Crystal & Space group & Theory & Result \\
\hline
monoclinic NiCuBa$_2$O$_4$ & C2/m, monoclinic & SCAN0 & magnetic moment per atom 0.12 μB/atom \\
orthorhombic MoTa$_2$Si$_6$ & C222, orthorhombic & PET-OMAD-S (machine-learned potential) & bulk modulus K 184 GPa \\